Computed values

Calculations on the (110) VPt8 surface in I4/mmm, tetragonal (17.6 Å thick) with HSE06 yield a density of states within about 0.2 eV of the Fermi energy of 0.782 states/eV per atom.

With HSE06, we obtain for Ra2ZrSnO6 in Fm-3m, cubic a computed largest E_g near the Fermi energy of 5.567 eV and a computed energy gap between occupied and unoccupied states of 5.567 eV.

With LDA, we obtain for the (10-10) CuIn6Sb2 surface in P-62m, hexagonal (13.6 Å thick) a density of states within about 0.2 eV of the Fermi energy of 0.462 states/eV per atom.

Calculations on a P substitutional on O in La2O in P4/mmm, tetragonal (site fraction 1/8) with PBEsol yield a substitution energy E_sub of 3.84 eV.

With r2SCAN, we obtain for SrAgCuGe2 in F222, orthorhombic a density of states within about 0.4 eV of the Fermi energy of 0.330 states/eV per atom.

With HSEsol, we obtain for the (11-20) surface of Cs2PtF6 in P-3m1 (9.3 Å film) an electron affinity χ of 3.24 eV.

Calculations on 3C-SiC in F-43m with CAM-B3LYP yield a computed largest E_g near the Fermi energy of 5.396 eV and a computed energy gap between occupied and unoccupied states of 5.396 eV. When it is measured, the band gap is 2.3 eV (3C, indirect).

With optPBE-vdW, we obtain for Sn5HgSe6 in C2/m, monoclinic (remark: doubtful: it includes the strain energy of another functional's geometry) an E_f of -0.37 eV/atom.

Calculations on a (10-10)-oriented film of Mg2Eu (~11 Å thick, outermost Eu replaced by Ca) with r2SCAN yield a density of states within about 0.2 eV of the Fermi energy of 0.835 states/eV per atom, a spin polarisation near the Fermi level of 21.46 % and a largest on-site spin moment of 7.141 μB.

With SevenNet-0 (machine-learned potential), we obtain for neutral antisite Ge on the Au sublattice (site 4 of 7) in Au14CuGe in Amm2, orthorhombic (32-atom supercell, referenced to the pure elements) (remark: doubtful: it relaxed to a cell whose proportions differ from the given one's by over 8%) a defect formation enthalpy ΔH_f of 0.15 eV.

Calculations on a sheet of HfSeH2 in R-3m (1 layer) with HSE06+D3 yield a thickness d from the bottommost to the topmost atom of 6.498 Å and a cell parameter a of 3.458 Å.

With HSE06, we obtain for an Y substitutional on Nb in A15 Nb3Au (site fraction 1/24) a density of states within about 0.4 eV of the Fermi energy of 0.872 states/eV per atom.